First-principles data

The (100) surface of MnFe6 (C2/m) (4.4 Å film) was studied in MEAM (force field), where its surface energy σ equals 2.39 J m-2.
A (101)-oriented slab of CaCo2As2 (≈7-Å-thick layer with the outermost As substituted by Sb, indices in the ordered crystal's lattice basis) was studied in SCAN, where its mean density of states in a window of roughly ±0.2 eV centred on EF equals 0.681 states/eV per atom.
Al3P2As(100) (No. 119) (slab thickness = 5.9 Å) was studied in HSE06@PBE, where its calculated Eg equals 1.03 eV.
A sheet of As2Se3 (C2/m) (2 layers) was studied in DFT (LDA), where its CBM depth below vacuum equals 4.47 eV.
Within DFT-r2SCAN, CaMgGe4O10 (No. 1) is found to have an energy relative to the composition-weighted average of CaGe2O5 and MgGe2O5 in their P-1 forms of 18.10 meV atom⁻¹.
Within DFT-PBEsol, substitutional Si on the As site in Mg3AsSb (No. 6) (1-in-6 replacement) is found to have a lattice parameter a of 4.273 angstrom, a lattice constant b of 4.649 angstrom, a c of 6.584 angstrom, a mean distance between the dopant and its 6 nearest neighbours of 2.616 angstrom and a volume change per atom of -0.264 %.
Within SCAN, substitutional Ni on the Co site in CoAgAl2 (No. 123) (-3% biaxial strain in the (001) plane (indexed on the ordered cell), 25% Ni doping) is found to have a mean density of states in a window of roughly ±0.4 eV centred on EF of 0.275 states/eV per atom, a spin polarisation of the electronic states near the Fermi level of 7.20 % and a maximum local spin moment of 0.747 Bohr magnetons.
SiC7 (No. 111) (+0.8% biaxial strain in the (001) plane) was studied in DFT-HSE06, where its calculated largest gap near EF equals 3.530 eV and its calculated highest occupied to lowest unoccupied eigenvalue gap equals 3.530 eV.
Neutral O at an interstitial site in RuB2 (No. 59) (24-site supercell) was studied in DFT-r2SCAN, where its mean density of states in a window of roughly ±0.4 eV centred on EF equals 0.236 states/eV per atom.
Within PBE+D3(BJ), substitutional Sb on the W site (site 2 of 2) in TaNbW2S8 (No. 25) (1-in-4 replacement) is found to have a mean density of states in a window of roughly ±0.4 eV centred on EF of 0.363 states/eV per atom.
Cd8TeS3Se4 (No. 160) was studied in Stillinger-Weber (force field), where its V/N equals 27.3 Å³ per atom.
Within DFT-r2SCAN, substitutional Zr on the W site (next to 6 Ge and 4 Si) in WSiGe (No. 59) (1-in-8 replacement) is found to have a ΔE_sub of -0.79 eV.
Sc substituting for Ca in CaCdPb (P-62m) (16.7% Sc) was studied in DFT-PBEsol, where its lattice parameter a equals 7.656 angstrom, its c equals 4.705 angstrom, its mean distance between the dopant and its 15 nearest neighbours equals 3.555 angstrom and its volume change per atom equals -1.722 %.
Measurements on Ni (Fm-3m) find a saturation moment per atom of 0.606 μB (extrapolated to 0 K). Within DFT-PBE, Ni (No. 225) is found to have a magnetization M of 0.61 μB per atom.
Within DFT (LDA), C16 Al2Cu is found to have a mean density of states in a window of roughly ±0.2 eV centred on EF of 0.340 states/eV per atom.
Substitutional O on the P site in GaAlPSb (No. 160) (1-in-7 replacement) was studied in DFT-r2SCAN (remark: doubtful: it includes the strain energy of another functional's geometry), where its ΔE_sub equals -0.86 eV.